| Crystal | Symmetry | System | Functional | Mean nearest-neighbour (NN) distance of boron for a coordination number of 4 [Å] |
|---|---|---|---|---|
| In4AlBP2Bi4 | C222 | 2 + 2 superlattice | r2SCAN meta-GGA | 2.443 |